{"formula": "Li₂SrGeSe₄", "sg": "No. 121", "xc": "r2SCAN", "electron effective mass for density of states calculations [m0]": 0.40, "Nc at room temperature [cm⁻³]": 6.4e+18, "spacing of the two lowest CBs [eV]": 2.31, "mh* [m0]": 0.73, "hole density-of-states effective mass [m0]": 0.73, "300 K effective density of valence-band states NV [cm⁻³]": 1.6e+19}
{"formula": "Ac2FeN3", "sg": "Immm", "xc": "r2SCAN", "electron effective mass for density of states calculations [m0]": 1.3, "Nc at room temperature [cm⁻³]": 3.6e+19, "CB1–CB2 separation within the CBM spin channel [eV]": 0.21, "mh* [m0]": 1.2, "hole density-of-states effective mass [m0]": 2.8, "300 K effective density of valence-band states NV [cm⁻³]": 1.2e+20}
{"formula": "C₉H₁₀EuNO₁₂", "sg": "No. 2", "xc": "r2SCAN+rVV10", "electron effective mass for density of states calculations [m0]": 17, "Nc at room temperature [cm⁻³]": 1.8e+21, "CB1–CB2 separation within the CBM spin channel [eV]": 0.00, "separation between the spin-up and spin-down conduction band minima [eV]": 2.88, "mh* [m0]": 24, "in-plane hole effective mass m*h,∥ [m0]": 32}
{"formula": "C₄H₂₆B₁₄N₄O₂₆", "sg": "No. 2", "xc": "r2SCAN+rVV10", "electron effective mass for density of states calculations [m0]": 0.96, "Nc at room temperature [cm⁻³]": 2.4e+19, "spacing of the two lowest CBs [eV]": 0.79, "mh* [m0]": 22, "hole density-of-states effective mass [m0]": 13, "300 K effective density of valence-band states NV [cm⁻³]": 1.2e+21}